* Pt(001) on WO3(001) (monoclinic tungsten trioxide structure): r2SCAN+rVV10 with HSE06 band edges Schottky barrier height for electrons 0.28 eV
* F-43m CuBr(110) on P-4m2 AlGaAs2(100) [zincblende (110)], fit 3: r2SCAN+rVV10 (remark: this method missed its lab check) VBM of CuBr relative to AlGaAs2 0.14 eV, CBM of CuBr relative to AlGaAs2 -0.36 eV
* LiF (001) (rock salt structure) covered by Ni (001): r2SCAN+rVV10 (remark: this method failed a lab check: a work of adhesion's change between two substrates) W_sep 0.42 J m-2, min(W_sep, 2γ_metal) 0.42 J m-2, angle of contact 149 °
* TiC (100) (Fm-3m) grown on BN (110) (F-43m): r2SCAN+rVV10 shortest distance across the interface 3.03 Å, interface dipole potential step ΔV 0.07 eV